the reactant complex of the gas-phase insertion MoOCl3 + SiF2 → MoO(SiClF2)Cl2, doublet
functional: ωB97X-D3(BJ)
entropy at 298 K and 1 bar relative to the separated reactants: -176.7 J/(mol K)
Mo-F distance (additional bond between the two reactants): 2.14 Å
Mo-F Mayer bond order (additional bond between the two reactants): 0.29
total Hirshfeld charge on the first reactant's atoms: 0.04 e
net spin population on the first reactant's atoms: 0.98